DFT results

At the r2SCAN meta-GGA level, the (111) surface of Si(CN2)2 (P-4n2) shows an ionization energy of 4.77 eV. At the r2SCAN meta-GGA level, the (101) surface of ZnGa5HfN7 (C222) shows an ionization energy of 5.15 eV. According to r2SCAN+rVV10, the orthorhombic Ba3ScSb3 (001) surface (Cmce, no. 64) has an ionization energy of 3.41 eV. At the r2SCAN+rVV10 level, the orthorhombic GaSBr (010) surface (Pca21, no. 29) shows an ionization energy of 7.34 eV. At the r2SCAN+rVV10 level, the monoclinic thorium tritelluride (001) surface (P21/m, no. 11) shows an ionization energy of 5.84 eV. According to r2SCAN meta-GGA, the (110) surface of NbMoO4 (P-1) has an ionization energy of 4.43 eV. According to r2SCAN meta-GGA, the orthorhombic In3GaSe3 (100) surface (Pnnm, no. 58) has an ionization energy of 4.95 eV. According to r2SCAN meta-GGA, the triclinic Mg5PtV12O36 (1-10) surface (P-1, no. 2) has an ionization energy of 7.43 eV. At the r2SCAN meta-GGA level, the orthorhombic Tl2TiO3 (110) surface (Cmcm, no. 63) shows an ionization energy of 5.44 eV. According to r2SCAN meta-GGA, the tetragonal SrCa2SnTe4 (100) surface (I4/mmm, no. 139) has an ionization energy of 4.16 eV. According to r2SCAN meta-GGA, the orthorhombic barium disilicate (100) surface (Pnma, no. 62) has an ionization energy of 5.02 eV. At the r2SCAN+rVV10 level, the rhombohedral CsYSe2 (10-14) surface (R-3m, no. 166) shows an ionization energy of 4.53 eV. At the r2SCAN+rVV10 level, the orthorhombic Ca3TeSe2 (001) surface (Immm, no. 71) shows an ionization energy of 4.68 eV. At the r2SCAN+rVV10 level, the zinc monoselenide (110) surface shows an ionization energy of 5.95 eV. Experimentally, the (110) surface of ZnSe (F-43m) has an ionisation energy of 6.82 eV ((110) face, photothreshold). According to r2SCAN meta-GGA, the tetragonal ordered Mg0.5Zn0.5O (001) surface (P4/nmm, no. 129) has an ionization energy of 5.14 eV. At the r2SCAN+rVV10 level, the tetragonal CdBeS2 (102) surface (I-42d, no. 122) shows an ionization energy of 6.52 eV. According to r2SCAN meta-GGA, the tetragonal Cs2CuPdI5 (101) surface (P4/mmm, no. 123) has an ionization energy of 4.95 eV. According to r2SCAN meta-GGA, the monoclinic AgIn(SO4)2 (001) surface (C2/m, no. 12) has an ionization energy of 6.06 eV. At the r2SCAN meta-GGA level, the cubic Ba2Sb7I (110) surface (P213, no. 198) shows an ionization energy of 4.13 eV. At the r2SCAN meta-GGA level, the orthorhombic PbPa2O6 (010) surface (Immm, no. 71) shows an ionization energy of 5.27 eV. At the r2SCAN+rVV10 level, the tetragonal Zn3BeTe4 (102) surface (I-42m, no. 121) shows an ionization energy of 5.45 eV. At the r2SCAN meta-GGA level, the hexagonal BaAgP (10-12) surface (P63/mmc, no. 194) shows an ionization energy of 3.05 eV. At the r2SCAN meta-GGA level, the monoclinic Li8Ca5MgSi4N12 (001) surface (C2/m, no. 12) shows an ionization energy of 2.88 eV. At the r2SCAN+U+rVV10 level, the triclinic cupric chromate (001) surface (P-1, no. 2) shows an ionization energy of 7.97 eV. According to r2SCAN meta-GGA, the ReO3-type aluminium trifluoride (210) surface has an ionization energy of 9.95 eV. At the r2SCAN meta-GGA level, the (010) surface of RuSbS (P21/c) shows an ionization energy of 4.82 eV. According to r2SCAN+rVV10, the (001) surface of LiHg2InTe4 (I-42m) has an ionization energy of 5.61 eV. At the r2SCAN+rVV10 level, the 2H-stannic sulfide (0001) surface (P-3m1, no. 164) shows an ionization energy of 7.08 eV. In the lab, SnS2 (P-3m1) shows an ionisation energy of 6.44 eV (single crystal, 300 K, slight surface contamination, possible band bending, XPS). At the r2SCAN meta-GGA level, the (0001) surface of Li2MgZr2N4 (R-3m) shows an ionization energy of 2.37 eV. At the r2SCAN+rVV10 level, the orthorhombic Ca2Sc2O5 (001) surface (Pnma, no. 62) shows an ionization energy of 5.49 eV. According to r2SCAN+U+rVV10, the delafossite copper(I) gallium oxide (01-12) surface has an ionization energy of 5.45 eV. At the r2SCAN+rVV10 level, the monoclinic NaBeAlTe3 (010) surface (Cc, no. 9) shows an ionization energy of 5.45 eV.